Simulation summary

hybrid DFT (HSE06) predicts that an O vacancy near the interface of amorphous SiO2 on β-Ga2O3(-201) (1.7 Å into the β-Ga2O3 from interface 1, total charge +1, reaction: H in the O vacancy → the vacancy + H on a nearby anion) (remark: one path at one site in one model; an end point may not be fully relaxed; not checked against measurements) has a forward barrier of 1.54 eV, a reverse barrier of 1.64 eV and a reaction energy (final less initial state) of -0.10 eV.
DFT (r2SCAN) gives Te on O's site in wurtzite ZnO [P63mc] (net spin 0 μB at charge +4 and 1 μB at charge +3, in a metastable form at charge +3) (remark: the same atoms are lower as another defect; one charge is never the lowest (negative U); an unsure charge correction; one charge would lose its carrier to a band; from an extrapolated curve; such values missed their lab check) a relaxation energy (charge +4, from the geometry of charge +3) of 1.31 eV.